- amorphous Ge24Te44S32: r²SCAN+rVV10 (remark: a learned potential made the glass; the alloy has partly unmixed; its conductivities tend to be high) Cahill-Pohl minimum thermal conductivity at room temperature 0.27 W/m-K, Cahill–Pohl κ_min(T → ∞) 0.28 W/m-K, longitudinal sound velocity vl 2.36 km s⁻¹, transverse sound velocity vt 1.31 km s⁻¹
- a-Ti0.53Al0.47O1.765: r²SCAN+rVV10 (remark: a learned potential made the glass) ρ 3.64 g/cc